Computed values

rhombohedral scandium indium gallium oxide (Sc2InGaO6) [R3, No. 146] by DFT (PBEsol) → me* 0.46 m0
WMoSe4 [P-3m1] by DFT-LDA (remark: doubtful: it includes the strain energy of another functional's geometry) → formation energy from the elements -0.66 eV atom⁻¹
ZrSi3CGe3 [R3m] by GFN1-xTB (tight binding) (remark: doubtful: it relaxed to a cell whose proportions differ from the given one's by over 8%) → mean density of states in a window of roughly ±0.2 eV centred on EF 0.486 states/eV per atom, elastic tensor component C11 85.88 GPa, elastic tensor component C12 72.48 GPa, elastic tensor component C13 62.91 GPa, elastic tensor component C33 195.2 GPa, elastic tensor component C44 -27.21 GPa
beta-CuSe by DFT (PBE) → mean density of states in a window of roughly ±0.4 eV centred on EF 0.384 states/eV per atom
monoclinic F3Ga4N3 [C2, No. 5] by HSE06@PBE → calculated bandgap 2.59 eV
rhombohedral Al5As7B2 [R3m, No. 160] by r2SCAN meta-GGA → calculated direct band gap 0.666 eV
hexagonal aluminum nitride (AlN) [P6_3/mmc, No. 194] by DFT-LDA → frequency of the lowest Γ-point optical mode (negative values denote imaginary frequencies) 207.6 cm^-1, orientationally averaged electronic relative permittivity εr,∞ 5.226, static refractive index n(0) averaged over directions 2.286, birefringence Δn (ne − no) 0.046; vs lab value: AlN (P63mc): electronic permittivity = 4.6, refractive index = 2.11 (at 1550 nm, 300 K)
orthorhombic nickel silicide (NiSi) [Pmmn, No. 59], -0.75% [100] uniaxial strain by r2SCAN meta-GGA → frequency of the lowest Γ-point optical mode (negative values denote imaginary frequencies) 180.1 cm^-1
calcite-type AlBO3 [R-3c, No. 167] by r2SCAN meta-GGA → calculated bandgap 6.76 eV
trigonal AgB2C2In [P-3m1, No. 164] by DFT (PBEsol) → mean density of states in a window of roughly ±0.2 eV centred on EF 0.184 states/eV per atom
RbBSe3 [P21/c], -0.8% biaxial strain in the (100) plane by r2SCAN meta-GGA → longest Se bond length in the first coordination shell 2.089 Å, lattice strain perpendicular to the (100) planes 0.555 %
trigonal mercury zinc sulfide (HgZnS2) [P3m1, No. 156] by DFT (PBEsol) (remark: without LO-TO splitting) → highest Γ-point phonon frequency 326 cm^-1
orthorhombic intermetallic Nb2WMo [Pmm2, No. 25] by MACE-MPA-0 (machine-learned potential) → mean atomic volume 16.9 Å^3/atom
rhombohedral silver tantalum phosphide (AgTaP2) [R-3m, No. 166] by vdW-DF-C09 → formation energy from the elements -0.17 eV atom⁻¹
LaLuAl2O6 [I-42m] by r2SCAN+rVV10 → calculated direct band gap 4.321 eV
tetragonal zirconium tantalum carbide (ZrTa7C8) [I4/mmm, No. 139] by DFT (PBEsol) → formation energy from the elements -0.70 eV atom⁻¹
cotunnite-type F2Pb, (001) in-plane biaxial strain of +3.6% by DFT (PBEsol) → calculated direct band gap 4.461 eV; vs lab value: unstrained F2Pb (cubic, Fm-3m): band gap = 5.0 eV
cubic magnesium zinc telluride (Mg3ZnTe4) [P-43m, No. 215], (111) in-plane biaxial strain of -2% by PBE0@PBE → calculated bandgap 3.28 eV
tetragonal intermetallic Pt3Fe [P4/mmm, No. 123], (001) in-plane biaxial strain of +3.6% by r2SCAN meta-GGA → mean density of states in a window of roughly ±0.4 eV centred on EF 0.747 states/eV per atom, highest spin magnetic moment among all atomic sites 3.591 Bohr magnetons; vs lab value: unstrained Pt3Fe (Pm-3m): ordered moment = 3.3 μB (for Fe)
monoclinic tantalum platinum silicide (TaPt7Si8) [Pm, No. 6] by MACE-MPA-0 (machine-learned potential) → mean atomic volume 15.4 Å^3/atom
cubic potassium arsenide (KAs2) [Fd-3m, No. 227] by optB88-vdW → bulk modulus B 42 GPa
orthorhombic intermetallic TaNbMo2Ni12 [Pmm2, No. 25], (001) in-plane biaxial strain of -2.25% by MACE-MPA-0 (machine-learned potential) → mean atomic volume 11.9 Å^3/atom
trigonal magnesium zinc oxide (MgZnO2) [P3m1, No. 156], (11-20) in-plane biaxial strain of +2% by DFT-LDA → mean atomic volume 11.7 Å^3/atom
orthorhombic GeO8SiSn2 [Immm, No. 71], (001) in-plane biaxial strain of -2.25% by DFT (PBEsol) → mean atomic volume 10.0 Å^3/atom